## Ag2CdSiSe2S2 (space group C2, no. 5)
r2SCAN results
shear modulus: 16 GPa
modulus of elasticity in tension: 43 GPa

## Co2N (space group Pnnm), ion: Co, by: vacancy, directions: 1
a learned potential (on structures that it relaxed and DFT didn't) results
Em(V_Co) along the lowest-barrier path (MLIP): 1.13 eV

## CaMgTi2O6 (space group P42/nmc)
r2SCAN results
net magnetization: 0.00 μB per atom

## La2IrO6 (space group P2_12_12_1, no. 19), neutral V_O
r2SCAN results
net magnetic moment of the vacancy supercell relative to the pristine supercell: 2 Bohr magnetons

## CaAl4O7 (space group C2/c)
r2SCAN results
remark: with most of the surface rearranged
degree of elongation of the equilibrium particle shape: 1.17
degree of flatness of the equilibrium particle shape: 1.489
largest {hkl} Wulff area fraction: 29 %
weighted surface energy of the Wulff shape: 1.31 J/m²
E_f of a 5 nm nanoparticle: -3.181 eV/atom
particle sphericity from the Wulff construction: 0.90

## Y2AlGe3 (space group Pnma, no. 62)
r2SCAN results
cell volume per atom: 21.1 Å³/atom

## TiAl3-type NbGa3, dilute V dopant
r2SCAN results
enthalpy of solution of V: -0.68 eV
ΔH_sol(V) at saturation: 0.38 eV
lattice volume change per dissolved vanadium atom: -4.6 Å³
V–vacancy binding energy: -0.02 eV

## Al2TeO6 (space group P42/mnm), (110) surface
HSE06, as a correction to r2SCAN+U+rVV10 results
IP (HSE06): 9.37 eV
electron affinity χ calculated with HSE06: 5.08 eV

## Co6Ge2B (102) (space group Amm2, no. 38)
r2SCAN results
remark: on the CoB side of (102), next to Co
dissociative adsorption barrier of gas-phase H2O (r2SCAN): 0.33 eV
energy barrier for H2O dissociation from the molecularly adsorbed state (r²SCAN): 0.80 eV
TS energy for H2O bond scission calculated with the r2SCAN meta-GGA: 0.328 eV
EFS(H2O dissociation, adjacent fragments, r²SCAN): -0.42 eV

## BeGeN2 (space group Pna2_1, no. 33)
r2SCAN results
ρ: 4.93 g/cm³
energy above the convex hull of competing phases: -165 meV atom⁻¹
cohesive energy of the solid: 5.05 eV/atom

## K2PdS2 (space group Immm, no. 71)
r2SCAN+rVV10 results
shear modulus: 22 GPa
modulus of elasticity in tension: 55 GPa

## Nb2C (space group Fd-3m)
r2SCAN results
cell volume per atom: 14.2 Å³/atom